Simulation summary

| Compound | Space group | Case | Functional | Result |
|---|---|---|---|---|
| Al₂AsSb | P3m1 | - | PBE | a-axis lattice constant 4.216 Å; length of lattice vector c 6.942 Å |
| GaN₃Sc₂ | P3̄m1 | Cd-on-Ga substitution, sublattice concentration 1/4 | PBEsol | a-axis lattice constant 3.163 Å; length of lattice vector c 7.552 Å; mean distance between the dopant and its 6 nearest neighbours 2.290 Å; per-atom volume change ΔV/V0 2.936 % |
| Al₂As₅Ga₃ | R3m | - | PBEsol | a-axis lattice constant 4.007 Å; length of lattice vector c 49.05 Å |
| BaS | - | (110) slab, approximately 11 Å thick | PBEsol | a-axis lattice constant 4.499 Å; b-axis lattice constant 6.362 Å; avg. NN distance rNN 3.071 Å; thickness excluding van der Waals radii 8.713 Å |